Calculated properties

scandium and hydrogen co-doped monoclinic HfO2 (P21/c) with cation-site and anion-site dopant fractions of 6.25% and 3.12% respectively, stress-free, Hf30Sc2O62H2 SQS supercell, one configuration by r²SCAN+rVV10 => average QTAIM atomic charge of Sc 2.11 e, average QTAIM atomic charge of Hf 2.72 e, average QTAIM atomic charge of O -1.36 e, average QTAIM atomic charge of H -0.63 e